Relaxed structures from a DFT study of Ga on As's site at the Ga core of the perfect 60° dislocation in GaAs (F-43m)

They can include metastable forms and reference structures, such as a clean host or a free molecule. Learned potentials proposed many of the starting structures, and made any amorphous part.

The defect in the dipole's cell (As287Ga289, charge +2), relaxed in r2SCAN:
576
Lattice="18.9511 -19.7375 -0.8986 22.6495 19.7375 0.508 0 0 16.0337" pbc="T T T"
As 24.826 -0.431 -0.245
As 23.01 -3.702 0.007
Ga 18.333 -2.876 -0.01
Ga 25.322 -2.874 -0.003
Ga 23.177 -6.164 0.141
As 16.092 -3.75 0.08
Ga 30.373 -2.824 0.134
As 20.642 -16.861 0.212
Ga 23.02 -16.031 0.207
As 23.181 -13.565 0.239
As 25.577 -10.297 0.236
Ga 20.928 -9.45 0.223
As 20.872 -6.988 0.161
As 27.866 -6.972 0.219
Ga 16.267 -6.192 0.22
Ga 16.133 -16.024 0.266
As 16.281 -13.573 0.33
Ga 25.544 -12.786 0.255
Ga 18.584 -12.736 0.267
As 18.625 -10.281 0.269
Ga 27.922 -9.511 0.284
Ga 30.26 -6.551 0.348
Ga 14.069 -9.481 0.386
As 14.01 -7.058 0.388
Ga 11.643 -3.012 0.41
As 11.136 -0.639 0.384
As 11.784 -10.29 0.515
Ga 32.861 -2.63 0.497
Ga 9.475 -6.367 0.621
As 7.162 -7.049 0.727
As 40.431 -0.432 0.665
As 33.586 -0.256 0.743
Ga 35.954 0.482 0.694
As 9.471 -3.986 0.75
As 36.476 2.894 0.84
Ga 5.174 -2.854 0.879
Ga 1.197 0.44 1.048
Ga 32.137 3.965 1.005
Ga 34.442 7.042 0.962
As 5.709 -0.439 1.075
Ga 8.131 0.333 1.07
As 8.82 2.743 1.141
As 29.905 3.091 1.141
As 32.129 6.354 1.064
Ga 27.566 7.073 1.241
Ga 29.815 10.281 1.165
Ga 11.354 3.444 1.269
As 11.314 5.996 1.256
Ga 13.651 6.91 1.332
As 13.663 9.437 1.287
As 27.523 9.494 1.26
Ga 25.334 13.59 1.341
Ga 25.455 3.737 1.406
As 18.405 6.152 1.41
As 25.316 6.184 1.352
Ga 20.713 6.981 1.404
As 20.671 9.444 1.378
Ga 16.009 10.269 1.356
Ga 22.975 10.281 1.351
As 23.03 12.739 1.382
As 16.079 12.758 1.363
Ga 18.439 13.568 1.4
As 25.509 16.042 1.423
As 14.445 -0.538 1.546
As 16.253 2.835 1.464
As 23.215 2.857 1.502
Ga 18.557 3.686 1.492
As 18.629 16.031 1.461
Ga 21.001 16.867 1.466
As 21.365 -0.437 1.745
As 28.298 -0.436 1.702
Ga 16.678 0.388 1.667
Ga 23.628 0.415 1.718
As 19.512 -3.712 2.018
Ga 21.792 -2.879 1.981
Ga 30.275 0.858 2.02
As 26.563 -3.67 2.079
Ga 28.956 -2.966 2.111
Ga 14.928 -2.922 2.065
Ga 19.535 -16.025 2.224
Ga 22.036 -12.738 2.245
As 22.084 -10.273 2.233
Ga 24.412 -9.462 2.236
As 17.418 -7.01 2.226
As 24.369 -6.989 2.166
Ga 19.698 -6.168 2.157
Ga 26.684 -6.139 2.234
As 17.201 -16.883 2.261
As 19.708 -13.566 2.266
Ga 15.181 -12.729 2.347
As 29.113 -10.339 2.31
Ga 17.484 -9.459 2.277
As 15.199 -10.294 2.377
As 31.51 -6.942 2.401
Ga 12.871 -6.264 2.408
Ga 33.894 -6.084 2.449
As 12.743 -3.851 2.395
Ga 10.639 -9.522 2.54
As 34.03 -3.601 2.485
As 10.613 -7.123 2.599
Ga 36.456 -2.859 2.576
As 36.986 -0.425 2.69
Ga 39.357 0.419 2.682
Ga 6.075 -6.207 2.754
Ga 8.462 -3.09 2.794
Ga 32.579 0.729 2.773
As 6.162 -3.776 2.86
Ga 35.459 3.791 2.863
As 35.539 6.213 2.948
As 2.272 -0.413 3.048
As 33.168 3.087 2.985
As 9.046 -0.724 3.096
Ga 4.648 0.436 3.077
As 5.202 2.862 3.11
Ga 7.65 3.615 3.14
Ga 30.996 7.113 3.09
As 30.964 9.514 3.148
Ga 28.771 3.891 3.161
As 7.754 6.105 3.167
As 28.719 6.301 3.226
Ga 10.136 6.869 3.243
As 12.666 2.705 3.312
As 24.113 9.454 3.348
Ga 12.499 10.249 3.296
Ga 26.395 10.305 3.278
As 26.427 12.741 3.33
Ga 13.147 0.239 3.43
As 26.61 2.885 3.406
Ga 14.988 3.633 3.426
As 14.879 6.118 3.361
As 21.883 6.158 3.412
Ga 17.207 6.964 3.402
Ga 24.164 7.003 3.359
As 17.182 9.443 3.368
Ga 19.511 10.266 3.382
As 19.577 12.732 3.403
Ga 21.905 13.568 3.395
Ga 24.437 16.891 3.441
As 19.766 2.858 3.521
Ga 22.045 3.7 3.489
As 22.104 16.027 3.462
As 17.898 -0.442 3.717
Ga 20.163 0.41 3.709
Ga 27.078 0.457 3.68
As 24.836 -0.441 3.76
As 22.993 -3.71 4.024
Ga 18.332 -2.876 3.999
Ga 25.299 -2.882 4.032
As 16.091 -3.75 4.089
As 20.645 -16.86 4.222
Ga 23.023 -16.027 4.217
As 23.187 -13.561 4.249
As 25.601 -10.281 4.246
Ga 20.923 -9.454 4.234
As 20.865 -6.993 4.172
As 27.951 -6.937 4.234
Ga 16.267 -6.191 4.229
Ga 23.171 -6.173 4.155
As 30.345 -3.473 4.235
Ga 16.119 -16.038 4.275
As 16.274 -13.583 4.338
Ga 25.551 -12.771 4.266
Ga 18.578 -12.743 4.276
As 18.62 -10.286 4.278
Ga 27.947 -9.453 4.295
Ga 30.282 -5.996 4.342
Ga 14.069 -9.48 4.394
As 14.01 -7.057 4.397
Ga 11.642 -3.013 4.417
As 11.135 -0.64 4.391
As 11.785 -10.288 4.523
Ga 32.889 -2.759 4.503
Ga 9.475 -6.368 4.629
As 7.162 -7.051 4.735
As 40.435 -0.434 4.677
As 33.5 -0.324 4.742
Ga 35.909 0.439 4.699
As 9.47 -3.987 4.758
As 36.458 2.865 4.848
Ga 5.174 -2.854 4.888
Ga 32.139 3.971 5.017
Ga 34.444 7.044 4.971
As 5.709 -0.439 5.084
Ga 8.131 0.333 5.078
Ga 1.201 0.441 5.059
As 32.13 6.358 5.074
As 8.82 2.742 5.151
As 29.904 3.107 5.156
Ga 27.565 7.07 5.246
Ga 29.815 10.279 5.173
Ga 11.354 3.444 5.279
As 11.315 5.993 5.269
Ga 13.654 6.902 5.349
As 13.67 9.42 5.318
As 27.523 9.491 5.266
Ga 25.334 13.59 5.349
Ga 25.459 3.725 5.407
As 18.404 6.152 5.419
As 25.317 6.175 5.354
Ga 20.712 6.981 5.411
As 20.669 9.444 5.386
Ga 16.008 10.275 5.362
Ga 22.974 10.282 5.357
As 23.03 12.74 5.39
As 16.066 12.767 5.368
Ga 18.429 13.563 5.409
As 25.509 16.042 5.432
As 16.251 2.835 5.473
As 23.215 2.855 5.507
Ga 18.555 3.686 5.5
As 18.635 16.027 5.471
Ga 21.004 16.866 5.477
As 14.443 -0.537 5.554
Ga 16.675 0.388 5.674
Ga 23.633 0.415 5.725
As 21.367 -0.438 5.75
As 28.285 -0.378 5.755
As 19.506 -3.713 6.029
Ga 21.784 -2.88 5.995
As 26.601 -3.66 6.072
Ga 14.927 -2.921 6.073
Ga 28.957 -2.792 6.14
Ga 30.273 0.894 6.066
Ga 19.533 -16.024 6.231
As 22.09 -10.269 6.24
Ga 24.42 -9.454 6.239
As 17.416 -7.011 6.235
As 24.382 -6.978 6.173
Ga 19.695 -6.169 6.167
Ga 26.708 -6.137 6.208
As 17.198 -16.884 6.269
As 19.709 -13.565 6.274
Ga 22.038 -12.735 6.252
As 29.118 -10.325 6.314
Ga 17.482 -9.46 6.286
As 31.485 -6.904 6.344
Ga 15.18 -12.73 6.355
As 15.198 -10.295 6.385
Ga 12.871 -6.263 6.417
As 12.742 -3.85 6.404
Ga 10.64 -9.52 6.549
Ga 33.86 -6.119 6.473
As 34.027 -3.637 6.521
As 10.614 -7.122 6.608
Ga 36.46 -2.863 6.58
As 36.971 -0.43 6.696
Ga 39.35 0.419 6.686
Ga 6.075 -6.207 6.762
Ga 8.463 -3.09 6.802
Ga 32.573 0.723 6.791
As 6.163 -3.777 6.868
Ga 35.46 3.788 6.869
As 33.171 3.082 6.99
As 35.539 6.211 6.956
As 9.048 -0.724 7.104
As 2.276 -0.413 7.058
Ga 4.651 0.437 7.087
As 5.204 2.864 7.119
Ga 7.652 3.62 7.149
Ga 30.997 7.116 7.099
Ga 28.767 3.903 7.174
As 7.758 6.111 7.175
As 28.718 6.31 7.236
As 30.964 9.517 7.157
As 12.667 2.706 7.322
Ga 10.137 6.885 7.25
Ga 12.487 10.31 7.289
Ga 26.395 10.304 7.285
As 26.428 12.74 7.337
Ga 13.147 0.24 7.44
As 26.602 2.907 7.422
Ga 14.989 3.633 7.437
As 14.881 6.116 7.376
As 21.882 6.158 7.418
Ga 17.207 6.967 7.41
Ga 24.163 7.005 7.36
As 17.181 9.446 7.377
As 24.113 9.455 7.352
Ga 19.51 10.265 7.391
As 19.574 12.731 7.411
Ga 21.903 13.566 7.403
As 19.765 2.859 7.528
Ga 22.044 3.701 7.496
As 22.107 16.025 7.472
Ga 24.439 16.891 7.45
As 17.896 -0.44 7.724
Ga 20.161 0.412 7.714
Ga 27.053 0.488 7.705
As 24.825 -0.433 7.774
As 23.009 -3.705 8.025
Ga 18.327 -2.875 8.009
Ga 25.32 -2.871 8.028
As 16.088 -3.749 8.098
As 20.644 -16.859 8.229
Ga 23.024 -16.025 8.225
Ga 20.927 -9.452 8.241
As 20.869 -6.99 8.179
As 27.959 -6.92 8.23
Ga 16.266 -6.191 8.238
Ga 23.176 -6.169 8.159
As 30.341 -3.436 8.209
Ga 16.119 -16.037 8.284
As 16.275 -13.582 8.347
As 23.189 -13.558 8.256
Ga 25.553 -12.765 8.272
Ga 18.579 -12.741 8.284
As 18.623 -10.284 8.286
As 25.605 -10.274 8.252
Ga 27.951 -9.438 8.295
Ga 30.302 -5.987 8.306
Ga 14.069 -9.48 8.403
As 14.01 -7.057 8.405
Ga 11.642 -3.011 8.426
As 11.135 -0.639 8.402
As 11.785 -10.288 8.531
Ga 32.881 -2.741 8.515
Ga 9.476 -6.366 8.637
As 7.163 -7.048 8.743
As 40.428 -0.434 8.683
Ga 35.911 0.441 8.712
As 9.47 -3.985 8.767
As 33.502 -0.318 8.757
Ga 5.177 -2.854 8.896
As 36.459 2.867 8.856
Ga 32.141 3.968 9.023
Ga 34.444 7.044 8.979
As 5.714 -0.439 9.091
Ga 8.136 0.335 9.086
Ga 1.198 0.441 9.066
As 32.131 6.357 9.081
As 8.822 2.746 9.158
As 29.904 3.113 9.163
Ga 29.815 10.283 9.181
Ga 11.356 3.451 9.287
As 11.315 6.001 9.274
Ga 27.564 7.076 9.256
As 13.659 9.441 9.309
As 27.523 9.496 9.275
Ga 25.445 3.752 9.411
As 18.405 6.154 9.428
As 25.311 6.194 9.362
Ga 13.65 6.921 9.354
Ga 20.713 6.981 9.419
As 20.67 9.444 9.395
Ga 16.003 10.273 9.373
Ga 22.975 10.279 9.366
As 23.031 12.737 9.398
As 16.067 12.76 9.382
Ga 18.427 13.559 9.418
Ga 25.334 13.589 9.357
As 25.513 16.041 9.439
As 16.253 2.836 9.483
As 23.21 2.86 9.515
Ga 18.557 3.688 9.509
As 18.63 16.024 9.479
Ga 21.002 16.865 9.484
As 14.445 -0.536 9.564
Ga 16.677 0.39 9.684
Ga 23.618 0.419 9.734
As 21.357 -0.436 9.757
As 28.268 -0.357 9.764
As 19.509 -3.712 10.033
Ga 21.789 -2.878 9.995
As 26.601 -3.649 10.077
Ga 14.926 -2.92 10.083
Ga 28.954 -2.772 10.13
Ga 30.265 0.899 10.073
Ga 19.534 -16.023 10.239
As 22.092 -10.266 10.248
Ga 24.421 -9.45 10.243
As 17.418 -7.01 10.243
As 24.384 -6.974 10.178
Ga 19.698 -6.168 10.173
Ga 26.708 -6.126 10.197
As 17.199 -16.883 10.277
As 19.71 -13.563 10.282
Ga 22.039 -12.733 10.259
As 29.118 -10.317 10.317
Ga 17.484 -9.459 10.293
As 31.477 -6.88 10.346
Ga 15.181 -12.729 10.363
As 15.2 -10.294 10.393
Ga 12.871 -6.261 10.425
As 12.742 -3.849 10.413
Ga 33.857 -6.112 10.479
As 34.022 -3.631 10.528
Ga 10.64 -9.518 10.557
As 10.614 -7.121 10.616
Ga 36.458 -2.861 10.588
As 36.97 -0.428 10.708
Ga 39.35 0.42 10.695
Ga 6.076 -6.206 10.771
Ga 8.463 -3.089 10.811
Ga 32.565 0.727 10.805
As 6.163 -3.776 10.877
Ga 35.461 3.789 10.877
As 33.171 3.084 10.998
As 35.54 6.212 10.963
As 9.048 -0.724 11.114
As 2.277 -0.413 11.063
Ga 4.652 0.438 11.092
As 5.206 2.865 11.126
Ga 30.998 7.12 11.105
Ga 7.653 3.623 11.156
Ga 28.769 3.909 11.185
As 7.759 6.114 11.182
As 28.719 6.315 11.245
As 30.965 9.52 11.164
As 12.668 2.708 11.329
Ga 10.138 6.89 11.255
Ga 12.483 10.328 11.285
Ga 26.395 10.305 11.295
As 26.428 12.742 11.346
Ga 13.148 0.241 11.448
As 26.59 2.943 11.42
Ga 14.988 3.638 11.445
As 14.88 6.124 11.379
As 21.882 6.159 11.429
Ga 17.208 6.968 11.42
Ga 24.162 7.006 11.375
As 17.18 9.447 11.387
As 24.113 9.456 11.364
Ga 19.51 10.265 11.4
As 19.574 12.731 11.42
Ga 21.904 13.565 11.411
As 19.766 2.859 11.537
Ga 22.044 3.702 11.507
As 22.11 16.024 11.477
Ga 24.441 16.891 11.456
As 17.897 -0.441 11.734
Ga 20.161 0.412 11.725
Ga 27.022 0.539 11.692
As 24.814 -0.425 11.774
As 23.004 -3.7 12.028
Ga 18.333 -2.875 12.015
Ga 25.313 -2.865 12.036
As 16.092 -3.749 12.106
As 20.647 -16.859 12.236
Ga 23.025 -16.025 12.232
Ga 20.927 -9.45 12.248
As 20.872 -6.988 12.187
As 27.95 -6.919 12.225
Ga 16.268 -6.19 12.246
Ga 23.178 -6.164 12.164
As 30.318 -3.407 12.202
Ga 16.12 -16.036 12.293
As 23.19 -13.557 12.263
Ga 25.553 -12.765 12.279
Ga 18.58 -12.74 12.292
As 18.623 -10.283 12.294
As 25.605 -10.273 12.258
Ga 27.949 -9.439 12.297
Ga 30.264 -5.944 12.282
As 16.276 -13.581 12.355
Ga 14.071 -9.478 12.411
As 14.011 -7.055 12.414
Ga 11.643 -3.011 12.436
As 11.136 -0.638 12.41
As 11.787 -10.285 12.539
Ga 32.878 -2.746 12.528
Ga 9.476 -6.367 12.646
As 40.437 -0.433 12.687
Ga 35.909 0.443 12.725
As 7.163 -7.049 12.752
As 9.471 -3.985 12.776
As 33.497 -0.318 12.768
Ga 5.175 -2.854 12.905
As 36.459 2.869 12.864
Ga 32.143 3.981 13.027
Ga 34.447 7.048 12.986
As 5.711 -0.438 13.1
Ga 8.133 0.335 13.095
Ga 1.202 0.442 13.071
As 32.133 6.367 13.087
As 8.822 2.745 13.166
As 29.912 3.117 13.169
Ga 29.816 10.282 13.19
Ga 11.356 3.449 13.294
As 11.315 6.001 13.279
Ga 27.565 7.076 13.267
As 13.662 9.448 13.304
As 27.523 9.496 13.285
Ga 25.449 3.745 13.434
As 18.406 6.152 13.436
As 25.314 6.19 13.377
Ga 13.65 6.92 13.361
Ga 20.713 6.982 13.429
As 20.67 9.444 13.404
Ga 16.007 10.282 13.384
Ga 22.975 10.281 13.376
As 23.031 12.739 13.407
As 16.06 12.77 13.393
Ga 18.427 13.564 13.425
Ga 25.335 13.59 13.366
As 25.51 16.042 13.449
As 16.253 2.836 13.49
As 23.212 2.861 13.526
Ga 18.558 3.686 13.518
As 18.639 16.027 13.482
Ga 21.008 16.866 13.488
As 14.445 -0.537 13.572
As 28.232 -0.29 13.715
Ga 16.677 0.389 13.693
Ga 23.625 0.42 13.745
As 21.362 -0.436 13.769
As 19.512 -3.711 14.043
Ga 21.792 -2.878 14.004
As 26.614 -3.616 14.066
Ga 14.928 -2.921 14.091
Ga 28.946 -2.644 14.136
Ga 30.264 0.9 14.086
Ga 19.536 -16.022 14.246
Ga 24.421 -9.447 14.247
As 24.388 -6.967 14.188
Ga 19.699 -6.167 14.181
Ga 26.705 -6.095 14.174
As 17.203 -16.881 14.285
As 19.711 -13.562 14.29
Ga 22.04 -12.732 14.266
As 22.092 -10.264 14.256
As 29.113 -10.323 14.323
Ga 17.484 -9.458 14.302
As 17.419 -7.009 14.251
As 31.49 -6.856 14.32
Ga 15.182 -12.727 14.371
As 15.2 -10.292 14.402
Ga 12.871 -6.262 14.434
As 12.743 -3.85 14.421
Ga 33.892 -6.077 14.506
Ga 10.64 -9.52 14.566
As 10.614 -7.122 14.625
As 34.038 -3.602 14.553
Ga 36.464 -2.858 14.587
As 36.987 -0.424 14.712
Ga 39.358 0.42 14.697
Ga 6.076 -6.206 14.78
Ga 8.462 -3.089 14.819
Ga 32.576 0.733 14.821
As 6.162 -3.776 14.886
Ga 35.462 3.793 14.885
As 33.17 3.094 15.001
As 35.54 6.215 14.971
As 9.047 -0.724 15.122
As 2.274 -0.413 15.073
Ga 4.649 0.437 15.101
As 5.204 2.864 15.134
Ga 30.998 7.117 15.116
Ga 7.652 3.618 15.164
Ga 28.772 3.903 15.191
As 7.757 6.11 15.19
As 30.965 9.518 15.174
As 12.667 2.706 15.337
As 28.719 6.311 15.254
Ga 10.138 6.879 15.264
Ga 12.489 10.294 15.293
Ga 26.395 10.305 15.304
As 26.603 2.916 15.44
As 14.88 6.12 15.384
As 21.883 6.159 15.438
Ga 17.208 6.966 15.426
Ga 24.163 7.005 15.386
As 17.182 9.445 15.392
As 24.114 9.456 15.374
Ga 19.512 10.266 15.408
As 19.576 12.733 15.426
As 26.428 12.742 15.355
Ga 21.905 13.567 15.419
Ga 13.148 0.239 15.456
As 19.767 2.858 15.547
Ga 14.988 3.634 15.451
Ga 22.045 3.702 15.517
As 22.105 16.026 15.487
Ga 24.438 16.891 15.466
As 17.898 -0.442 15.743
Ga 20.163 0.411 15.734
Ga 27.053 0.497 15.724
